Calculated properties

Formula & Space group & Case & Method & Remark & Result \\
\hline
RbOH & Cmcm, orthorhombic & - & DFT (PBE) & doubtful & b 12.46 Å; longest Rb bond length in the first coordination shell 3.256 Å \\
FeNiP2Cl2 & Pm & at 6 GPa & r2SCAN meta-GGA & - & b 3.255 Å; cell length c 5.397 Å; density 4.505 g cm⁻³; mean nearest-neighbour distance 2.169 Å; mean bond length between the Cl site and its 4 nearest neighbours 2.557 Å \\